First-principles data

Q: What does DLPNO-CCSD(T)/CBS//B3LYP-D4 plus ωB97M-V/SMD solvation give for Si(OH)2F–OSi(OH)3 + H2O (aqueous Si–O cleavage, SiO2 cluster model) (1 extra explicit H2O, pure water, associative mechanism) (remark: this method missed its lab check; the change with temperature is unreliable)?
A: The base-10 logarithm of the per-bond Eyring rate (s⁻¹) in neat water at 80 °C is -1.7 and the base-10 logarithm of the per-bond Eyring rate (s⁻¹) in neat water at 160 °C is -0.8.

Task: estimate the PBE0-D3(BJ)/SMD//B3LYP-D4 result for the breaking of the In-N bond in a cluster model of InN, InCl2(H2O)-NHIn(OH)2(H2O), on reaction with HF in the aqueous phase (3 additional explicit water molecules, 1 M etchant, pathway in which the metal first binds the incoming group) (remark: this method missed its lab check; the change with temperature is unreliable; the metal has fewer neighbors than in many solids, so may react far more easily than its film; the metal may hold too few waters; ωB97M-V's barriers on metals are below measured ones; forms with a further bridge, which can be much lower, were left out).
Answer: log10(k_Eyring/s⁻¹) per bond at 80 °C with 1 mol/L etchant 4.0

Task: estimate the r²SCAN-D4/SMD//B3LYP-D4 result for Al–As bond cleavage in AlCl2(H2O)-AsH2 (a cluster model of AlAs) by OH⁻ in aqueous solution (hydrolysis reaction, 3 additional explicit waters, etchant concentration 1 mol/L) (remark: this method missed its lab check; the change with temperature is unreliable; the metal has fewer neighbors than in many solids, so may react far more easily than its film; the metal may hold too few waters; ωB97M-V's barriers on metals are below measured ones).
Answer: log10(k_Eyring/s⁻¹) per bond at 80 °C with 1 mol/L etchant 7.7

Q: What does DLPNO-CCSD(T)/CBS//B3LYP-D4 plus ωB97M-V/SMD solvation give for the Ge–H oxidation reaction of GeH3-H with the ClO⁻ ion in aqueous solution (extra explicit H2O: 3, etchant: 1 mol/L, mechanism: one-step oxidation) (remark: this method missed its lab check; the change with temperature is unreliable; B3LYP-D4 and ωB97M-V disagree, so the saddle may be misplaced; only the oxidant's O transfer was searched, and its Cl transfer may be much faster; ωB97M-V's barriers for Ge and SiGe are far above those from measured etch rates)?
A: The log10(k_Eyring/s⁻¹) per bond at 80 °C with 1 mol/L etchant is -6.8.